Calculated properties

With r2SCAN, we obtain for epsilon-CW2 (10-10) (terminated by CW2 over CW2) a work function φ of 4.29 eV. Measurements on CW2 (phase not stated) find a work function of 4.58 eV (Richardson value, A = 190 A/cm2K2, thermionic emission).